| crystal | space group | case | functional | remark | energy barrier for dissociating gaseous H2S on the surface (r²SCAN) [eV] |
|---|---|---|---|---|---|
| palladium aluminum germanide (Pd5AlGe) | #123 | (112) slab | r²SCAN | on (112), with the saddle 0.74 eV below the gas | 0.00 |